At the r²SCAN+rVV10 level, the reaction Ge-H* + GeCl4 → Ge-Cl* + GeHCl3 on Si0.5Ge0.5(100)-(2×1), with one H on each dimer atom (1.22 nm² cell) (remark: one random arrangement of the alloy) shows a dTS(Ge–Cl) of the bond formed in the reaction of 2.75 Å, a dTS(Ge–H) of the bond formed in the reaction of 1.60 Å, a Ge–H separation at the saddle point for the bond that breaks of 1.87 Å, a Ge–Cl separation at the saddle point for the bond that breaks of 2.52 Å, a lower bound on the imaginary frequency along the reaction coordinate at the transition state of 123 cm^-1 and a zero-point vibrational energy (ZPVE) correction to the transition-state energy vs separated reactants of -0.01 eV.